Simulation summary

r²SCAN+U run on Mn2TlOF7 (Imm2, No. 44) finished: density = 5.22 g/cm³, energy above competing phases = 63 meV/atom
GGA-PBE run on SnGaCo3S2 (R-3m, No. 166) finished: density = 6.81 g/cm³, energy above competing phases = 28 meV/atom
GGA-PBE run on Al2Sc5Si (Cmcm, No. 63) finished: density = 3.01 g/cm³, energy above competing phases = 41 meV/atom, cohesive energy = 4.47 eV/atom, states at Fermi level = 1.07 per eV per atom
r²SCAN run on InAu4Ca (Cmmm, No. 65) finished: density = 12.25 g/cm³, energy above competing phases = 62 meV/atom, cohesive energy = 3.49 eV/atom, states at Fermi level = 0.45 per eV per atom
GGA-PBE run on AlB2-type magnesium diboride (P6/mmm, No. 191) finished: density = 2.64 g/cm³, energy above competing phases = -14 meV/atom, cohesive energy = 4.80 eV/atom, states at Fermi level = 0.23 per eV per atom; vs lab value: density 2.57 g/cm³ (hexagonal, 298 K), cohesive energy 323.3 kcal/mol (derived from formation enthalpy at 298 K)
r²SCAN+rVV10 run on Hf2PS2 (R-3m, No. 166) finished: density = 7.36 g/cm³, energy above competing phases = 37 meV/atom, cohesive energy = 6.24 eV/atom, states at Fermi level = 0.27 per eV per atom
r²SCAN+U run on Mn3HgO6 (P2/m, No. 10) finished: density = 6.11 g/cm³, energy above competing phases = 5 meV/atom, states at Fermi level = 0.20 per eV per atom
r²SCAN run on Ag2OsNbO6 (C2) finished: density = 7.17 g/cm³, energy above competing phases = 76 meV/atom, cohesive energy = 5.14 eV/atom
r²SCAN run on sodium bismuth fluoride (P3, No. 143) finished: density = 6.50 g/cm³, energy above competing phases = -38 meV/atom, cohesive energy = 3.91 eV/atom
r²SCAN run on Rh2Fe3 (R-3m, No. 166) finished: density = 9.48 g/cm³, energy above competing phases = 60 meV/atom, cohesive energy = 5.13 eV/atom, states at Fermi level = 0.51 per eV per atom
r²SCAN run on PtKAs (P2_13, No. 198) finished: density = 6.86 g/cm³, cohesive energy = 3.79 eV/atom, states at Fermi level = 0.195 per eV per atom
r²SCAN+D4 run on AsO2Cl3 (Cc) finished: density = 2.43 g/cm³, energy above competing phases = 158 meV/atom